Simulation summary

[rev-vdW-DF2] bilayer of HfSSe (S-Hf-Se from the bottom) on HfSSe (Se-Hf-S from the bottom) in AcB CbA stacking, stacking listed bottom to top, anions in uppercase (remark: not checked against measurements): absolute VBM position (referenced to the vacuum above) = -5.892 eV, E_CBM − E_vac (top side) = -5.361 eV